r2SCAN run on hexagonal iridium monoboride (P6₃/mmc, No. 194) finished: intraband plasma frequency = 4.84 eV, rms Fermi velocity ⟨v_F²⟩^(1/2) = 8.22 ×10⁵ m/s, λ × ρ0 = 19.5 ×10⁻¹⁶ Ω m², lowest plasma frequency ωp = 4.62 eV, highest plasma frequency ωp in any direction = 5.26 eV, ρλ along the most favorable axis = 13.0 ×10⁻¹⁶ Ω m²
r2SCAN run on LaAu4Cd2 (I4/mmm) finished: intraband plasma frequency = 5.01 eV, rms Fermi velocity ⟨v_F²⟩^(1/2) = 7.09 ×10⁵ m/s, λ × ρ0 = 15.0 ×10⁻¹⁶ Ω m², lowest plasma frequency ωp = 4.91 eV, highest plasma frequency ωp in any direction = 5.21 eV, ρλ along the most favorable axis = 14.1 ×10⁻¹⁶ Ω m²
r2SCAN run on hexagonal Lu₈Te (P6̄2m, No. 189) finished: intraband plasma frequency = 2.71 eV, rms Fermi velocity ⟨v_F²⟩^(1/2) = 3.03 ×10⁵ m/s, λ × ρ0 = 22.3 ×10⁻¹⁶ Ω m², lowest plasma frequency ωp = 1.72 eV, highest plasma frequency ωp in any direction = 4.00 eV, ρλ along the most favorable axis = 10.8 ×10⁻¹⁶ Ω m²
r2SCAN run on monoclinic Ca₂Mg₃Cu₂Ga (Cm, No. 8) finished: intraband plasma frequency = 3.99 eV, rms Fermi velocity ⟨v_F²⟩^(1/2) = 6.17 ×10⁵ m/s, λ × ρ0 = 20.7 ×10⁻¹⁶ Ω m², lowest plasma frequency ωp = 3.41 eV, highest plasma frequency ωp in any direction = 4.70 eV, ρλ along the most favorable axis = 14.8 ×10⁻¹⁶ Ω m²
r2SCAN run on tetragonal SrCu₄Si₂ (I4/mcm, No. 140) finished: intraband plasma frequency = 4.92 eV, rms Fermi velocity ⟨v_F²⟩^(1/2) = 7.07 ×10⁵ m/s, λ × ρ0 = 15.4 ×10⁻¹⁶ Ω m², lowest plasma frequency ωp = 4.68 eV, highest plasma frequency ωp in any direction = 5.38 eV, ρλ along the most favorable axis = 12.7 ×10⁻¹⁶ Ω m²
r2SCAN run on orthorhombic BaNi₅P₂ (Immm, No. 71) finished: intraband plasma frequency = 2.95 eV, rms Fermi velocity ⟨v_F²⟩^(1/2) = 2.59 ×10⁵ m/s, λ × ρ0 = 16.8 ×10⁻¹⁶ Ω m², lowest plasma frequency ωp = 1.81 eV, highest plasma frequency ωp in any direction = 3.54 eV, ρλ along the most favorable axis = 11.6 ×10⁻¹⁶ Ω m²
r2SCAN run on orthorhombic Fe₂NiPt₅ (Pbam, No. 55) finished: intraband plasma frequency = 4.91 eV, rms Fermi velocity ⟨v_F²⟩^(1/2) = 4.68 ×10⁵ m/s, λ × ρ0 = 11.6 ×10⁻¹⁶ Ω m², lowest plasma frequency ωp = 4.85 eV, highest plasma frequency ωp in any direction = 5.04 eV, ρλ along the most favorable axis = 11.3 ×10⁻¹⁶ Ω m²
r2SCAN run on YCo4As2 (P42/mnm) finished: intraband plasma frequency = 2.65 eV, rms Fermi velocity ⟨v_F²⟩^(1/2) = 2.27 ×10⁵ m/s, λ × ρ0 = 22.1 ×10⁻¹⁶ Ω m², lowest plasma frequency ωp = 2.09 eV, highest plasma frequency ωp in any direction = 3.51 eV, ρλ along the most favorable axis = 14.2 ×10⁻¹⁶ Ω m²
r2SCAN+rVV10 run on tetragonal La₄Bi₂Sb (I4̄2d, No. 122) finished: intraband plasma frequency = 1.48 eV, rms Fermi velocity ⟨v_F²⟩^(1/2) = 1.69 ×10⁵ m/s, λ × ρ0 = 42.9 ×10⁻¹⁶ Ω m², lowest plasma frequency ωp = 1.45 eV, highest plasma frequency ωp in any direction = 1.50 eV, ρλ along the most favorable axis = 40.8 ×10⁻¹⁶ Ω m²
r2SCAN run on La6Co2Ag (Immm) finished: intraband plasma frequency = 1.89 eV, rms Fermi velocity ⟨v_F²⟩^(1/2) = 2.23 ×10⁵ m/s, λ × ρ0 = 33.6 ×10⁻¹⁶ Ω m², lowest plasma frequency ωp = 1.81 eV, highest plasma frequency ωp in any direction = 1.97 eV, ρλ along the most favorable axis = 30.3 ×10⁻¹⁶ Ω m²
r2SCAN run on Cr6NiIr5 (Immm) finished: intraband plasma frequency = 3.71 eV, rms Fermi velocity ⟨v_F²⟩^(1/2) = 2.42 ×10⁵ m/s, λ × ρ0 = 9.72 ×10⁻¹⁶ Ω m², lowest plasma frequency ωp = 3.18 eV, highest plasma frequency ωp in any direction = 4.27 eV, ρλ along the most favorable axis = 7.48 ×10⁻¹⁶ Ω m²
r2SCAN run on cubic MgCu₃ (Pm3̄m, No. 221) finished: intraband plasma frequency = 8.78 eV, rms Fermi velocity ⟨v_F²⟩^(1/2) = 11.3 ×10⁵ m/s, λ × ρ0 = 7.32 ×10⁻¹⁶ Ω m²
r2SCAN+rVV10 run on monoclinic La₃GaO (C2/m, No. 12) finished: intraband plasma frequency = 1.20 eV, rms Fermi velocity ⟨v_F²⟩^(1/2) = 1.97 ×10⁵ m/s, λ × ρ0 = 72.5 ×10⁻¹⁶ Ω m², lowest plasma frequency ωp = 0.44 eV, highest plasma frequency ωp in any direction = 1.79 eV, ρλ along the most favorable axis = 33.7 ×10⁻¹⁶ Ω m²
r2SCAN run on tetragonal La₄ScZn (P4/mmm, No. 123) finished: intraband plasma frequency = 3.38 eV, rms Fermi velocity ⟨v_F²⟩^(1/2) = 3.71 ×10⁵ m/s, λ × ρ0 = 17.0 ×10⁻¹⁶ Ω m², lowest plasma frequency ωp = 2.15 eV, highest plasma frequency ωp in any direction = 3.85 eV, ρλ along the most favorable axis = 13.2 ×10⁻¹⁶ Ω m²
r2SCAN run on monoclinic MgGa₆Sn₂ (C2/m, No. 12) finished: intraband plasma frequency = 7.64 eV, rms Fermi velocity ⟨v_F²⟩^(1/2) = 11.1 ×10⁵ m/s, λ × ρ0 = 9.90 ×10⁻¹⁶ Ω m², lowest plasma frequency ωp = 7.04 eV, highest plasma frequency ωp in any direction = 8.31 eV, ρλ along the most favorable axis = 8.65 ×10⁻¹⁶ Ω m²
r2SCAN run on CsCl-type LaIn finished: intraband plasma frequency = 3.18 eV, rms Fermi velocity ⟨v_F²⟩^(1/2) = 5.31 ×10⁵ m/s, λ × ρ0 = 32.1 ×10⁻¹⁶ Ω m²
r2SCAN run on orthorhombic Ba₃AuIn (Fmmm, No. 69) finished: intraband plasma frequency = 2.40 eV, rms Fermi velocity ⟨v_F²⟩^(1/2) = 3.46 ×10⁵ m/s, λ × ρ0 = 31.9 ×10⁻¹⁶ Ω m², lowest plasma frequency ωp = 1.85 eV, highest plasma frequency ωp in any direction = 2.87 eV, ρλ along the most favorable axis = 22.8 ×10⁻¹⁶ Ω m²
r2SCAN run on tetragonal ordered Zr₀.₂₅Ti₀.₇₅Pd₃ (P4/mmm, No. 123) finished: intraband plasma frequency = 2.28 eV, rms Fermi velocity ⟨v_F²⟩^(1/2) = 3.11 ×10⁵ m/s, λ × ρ0 = 37.3 ×10⁻¹⁶ Ω m², lowest plasma frequency ωp = 1.93 eV, highest plasma frequency ωp in any direction = 2.44 eV, ρλ along the most favorable axis = 33.1 ×10⁻¹⁶ Ω m²
r2SCAN run on tetragonal ordered SrMg₀.₈Zn₀.₂ (P4/mmm, No. 123) finished: intraband plasma frequency = 4.16 eV, rms Fermi velocity ⟨v_F²⟩^(1/2) = 5.35 ×10⁵ m/s, λ × ρ0 = 16.8 ×10⁻¹⁶ Ω m², lowest plasma frequency ωp = 4.15 eV, highest plasma frequency ωp in any direction = 4.18 eV, ρλ along the most favorable axis = 16.7 ×10⁻¹⁶ Ω m²
r2SCAN run on orthorhombic NiPd₃Cu₄ (Immm, No. 71) finished: intraband plasma frequency = 5.50 eV, rms Fermi velocity ⟨v_F²⟩^(1/2) = 4.77 ×10⁵ m/s, λ × ρ0 = 9.49 ×10⁻¹⁶ Ω m², lowest plasma frequency ωp = 4.91 eV, highest plasma frequency ωp in any direction = 5.99 eV, ρλ along the most favorable axis = 7.45 ×10⁻¹⁶ Ω m²
r2SCAN run on monoclinic Sr₂Pt₂In (C2/c, No. 15) finished: intraband plasma frequency = 2.35 eV, rms Fermi velocity ⟨v_F²⟩^(1/2) = 3.77 ×10⁵ m/s, λ × ρ0 = 39.0 ×10⁻¹⁶ Ω m², lowest plasma frequency ωp = 1.97 eV, highest plasma frequency ωp in any direction = 2.84 eV, ρλ along the most favorable axis = 30.8 ×10⁻¹⁶ Ω m²
r2SCAN+rVV10 run on orthorhombic TlEu₂Se₃ (Immm, No. 71) finished: intraband plasma frequency = 2.32 eV, rms Fermi velocity ⟨v_F²⟩^(1/2) = 2.31 ×10⁵ m/s, λ × ρ0 = 31.5 ×10⁻¹⁶ Ω m², lowest plasma frequency ωp = 0.63 eV, highest plasma frequency ωp in any direction = 3.81 eV, ρλ along the most favorable axis = 14.8 ×10⁻¹⁶ Ω m²
r2SCAN run on hexagonal YPdAs (P6̄2m, No. 189) finished: intraband plasma frequency = 1.29 eV, rms Fermi velocity ⟨v_F²⟩^(1/2) = 3.58 ×10⁵ m/s, λ × ρ0 = 114 ×10⁻¹⁶ Ω m², lowest plasma frequency ωp = 1.00 eV, highest plasma frequency ωp in any direction = 1.73 eV, ρλ along the most favorable axis = 67.7 ×10⁻¹⁶ Ω m²
r2SCAN run on tetragonal ScAuAs₂ (P4/nmm, No. 129) finished: intraband plasma frequency = 4.96 eV, rms Fermi velocity ⟨v_F²⟩^(1/2) = 7.44 ×10⁵ m/s, λ × ρ0 = 17.5 ×10⁻¹⁶ Ω m², lowest plasma frequency ωp = 2.61 eV, highest plasma frequency ωp in any direction = 5.79 eV, ρλ along the most favorable axis = 13.7 ×10⁻¹⁶ Ω m²